DFT results

crystal	space group	method	result
ordered CuIn₀.₅Al₀.₅O₂	#10	SevenNet-l3i5 (machine-learned potential)	Voigt–Reuss–Hill shear modulus 52.72 GPa; Hill-averaged Young's modulus 141.6 GPa; Hill-averaged Poisson ratio 0.343
Cd2 Mg1 O6 Zn3	#5	SevenNet-0 (machine-learned potential)	Voigt–Reuss–Hill shear modulus 31.84 GPa; Hill-averaged Young's modulus 87.41 GPa; maximum zone-centre vibrational frequency of the computational cell 493.3 cm^-1; mixing energy relative to MgZnO₂ and CdZnO₂ in the P4̄m2 structure 5.007 meV/atom
ordered CuIn₀.₂₅Ga₀.₇₅O₂	#164	PBEsol	Voigt–Reuss–Hill shear modulus 51.97 GPa; Hill-averaged Young's modulus 140.3 GPa; elastic stiffness coefficient c11 210.9 GPa; elastic stiffness coefficient c12 86.84 GPa
Ag1 As2 Cu1 S2	#31	PET-OMAD-S (machine-learned potential)	Voigt–Reuss–Hill shear modulus 17.37 GPa; Hill-averaged Young's modulus 47.87 GPa